First-principles data

r²SCAN predicts that rhombohedral platinum (space group R-3m) has a DOS at E_F with SOC of 1.58 per eV per atom and a cohesive energy including spin-orbit coupling of 5.11 eV atom⁻¹. In experiments on Pt (fcc, Fm-3m), the cohesive energy is 564 kJ/mol (0 K).
r²SCAN predicts that hexagonal Sn₃CoHf₅ (space group P6₃/mcm) has a DOS at E_F with SOC of 0.68 per eV per atom.
r²SCAN predicts that tetragonal Au₅Ca₂Si (space group I4mm) has a DOS at E_F with SOC of 0.30 per eV per atom.
r2SCAN+rVV10 predicts that rhombohedral AmFrPo₂ (space group R-3m) has a DOS at E_F with SOC of 0.88 per eV per atom.
r²SCAN gives hexagonal SnGaBa (space group P-6m2) a DOS at E_F with SOC of 0.44 per eV per atom.
r²SCAN predicts that tetragonal Ga₃Ir₄Zr (space group P4/mmm) has a DOS at E_F with SOC of 0.31 per eV per atom.
r²SCAN predicts that hexagonal Pt₂Fe (space group P6₃/mmc) has a DOS at E_F with SOC of 0.67 per eV per atom and a cohesive energy including spin-orbit coupling of 5.19 eV atom⁻¹.
r²SCAN predicts that Nb5RuIr4 (space group P4/mmm) has a DOS at E_F with SOC of 0.86 per eV per atom and a cohesive energy including spin-orbit coupling of 6.83 eV atom⁻¹.
r²SCAN gives triclinic PtPd₇Mn₄ (space group P-1) a DOS at E_F with SOC of 0.42 per eV per atom.
r²SCAN gives tetragonal Pd₉Nb₂Hf (space group I4/mmm) a DOS at E_F with SOC of 0.36 per eV per atom.
r²SCAN predicts that tetragonal SnIn₅Sr₂ (space group I4mm) has a DOS at E_F with SOC of 0.35 per eV per atom.
r²SCAN predicts that YAu3Zn3 (space group R-3) has a DOS at E_F with SOC of 0.27 per eV per atom.